ferroelectric lithium tantalate
functional: SCAN0
computed minimum direct band gap: 6.438 eV
measured: smallest direct gap 4.9 eV (298 K)

InBAl3Sb5 (Imm2)
functional: TM
remark: doubtful: the gap is so narrow that the bands may be crossed or inverted
computed minimum direct band gap: 0.038 eV

BSiPN4 (R3), +4.5% biaxial strain in the (10-10) plane
functional: sX-LDA
computed minimum direct band gap: 5.280 eV

In3AlP3Sb (Cm)
functional: HSE06
computed minimum direct band gap: 0.750 eV